Mo2SeS2Te, sheet | PBEsol | energy of mixing from Mo2S3Te and Mo2Se3Te as such sheets -4.524 meV/atom
Mo₄Se₅STe₂, freestanding sheet | LDA | energy of mixing from Mo2S3Te and Mo2Se3Te as such sheets 1.356 meV/atom